First-principles data

Task: estimate the DFT (r2SCAN) result for the (001) surface of AgAl (I41/amd) (6.3 Å film) (remark: doubtful).
Answer: density of states N(E) averaged over approximately EF ± 0.2 eV 0.385 states/eV per atom

Task: estimate the DFT (r2SCAN) result for Sr incorporated on the Y sublattice (site 1 of 2) in rhombohedral LaY2AlO6 (R3, No. 146) (1 in 6).
Answer: cell spin magnetic moment 1 μB and maximum atom-resolved spin moment 0.134 μB

Task: estimate the DFT (LDA) result for hexagonal CsBa2PI2 (P-6m2, No. 187).
Answer: theoretical widest DOS gap near the Fermi level EF 0.989 eV and theoretical ε(lowest unoccupied) − ε(highest occupied) 0.989 eV

Task: estimate the DFT (PBE) result for the neutral Co vacancy in cobalt blue (CoAl2O4) (56-atom cell, from the pure elements) (remark: doubtful: it includes the strain energy of another functional's geometry).
Answer: E_form 1.72 eV

Q: What does SevenNet-0 (machine-learned potential) give for Ni2ZnGa (P4/mmm) (remark: doubtful: it relaxed to a cell whose proportions differ from the given one's by over 8%)?
A: The incompressibility is 147 GPa.

Q: What does DFT (LDA) give for monoclinic Sc2InN3 (C2/m, No. 12)?
A: The V/N is 11.4 Å³ per atom.

Task: estimate the DFT (PBEsol) result for the (100) surface of TiPtSi2 (Pmn21) (4.0 Å film).
Answer: vacuum work function 4.68 eV

Q: What does revPBE give for rhombohedral FePd (R-3m, No. 166)?
A: The density of states N(E) averaged over approximately EF ± 0.2 eV is 0.923 states/eV per atom, the mean Fermi speed is 3.666 10⁵ m/s, the electron spin polarization in an energy window around EF is -70.17 % and the maximum atom-resolved spin moment is 2.961 μB.
As measured, FePd (P4/mmm) has an ordered moment of 2.9 μB (for Fe, neutron diffraction).